First-principles data

| compound | case | theory | remark | result |
|---|---|---|---|---|
| subsurface S_i in Ti(0001) | 1.9 S atoms/nm², most stable site 2.15 to 4.3 Å deep | RPBE on rescaled rev-vdW-DF2 geometries | the same calculation in rev-vdW-DF2 missed its lab check on pure metals; magnetic, but relaxed without spin | absorption energy (S referenced to gas-phase H2S − H2, negative = exothermic) -1.68 eV; E_rel with respect to S_ads 1.30 eV |
| subsurface interstitial N under the Si/Ti-terminated C54-TiSi2(131) surface | axes a < b < c, 1.4 N atoms/nm², most stable site 2.15 to 4.3 Å deep | RPBE on rescaled rev-vdW-DF2 geometries | the same calculation in rev-vdW-DF2 missed its lab check on pure metals | E_abs(N) vs. NH3(g) − 3/2 H2(g) (exothermic if < 0) 1.71 eV; E_rel with respect to N_ads 2.09 eV |
| Ni-terminated δ-Ni2Si(100) with subsurface interstitial O | axes b < a < c, 1.9 O atoms/nm², most stable site 2.15 to 4.3 Å deep | rev-vdW-DF2 | this method missed its lab check on pure metals; the clean slab may be magnetic | absorption energy (O referenced to gas-phase H2O − H2, negative = exothermic) 2.30 eV |
| C absorbed interstitially just beneath the RuAl(110) surface with Al/Ru termination | 1.3 C atoms/nm², most stable site 2.15 to 4.3 Å deep | rev-vdW-DF2 | this method missed its lab check on pure metals | C absorption energy relative to CH4(g) − 2 H2(g) (negative if exothermic) 2.13 eV; E_rel with respect to C_ads 0.93 eV |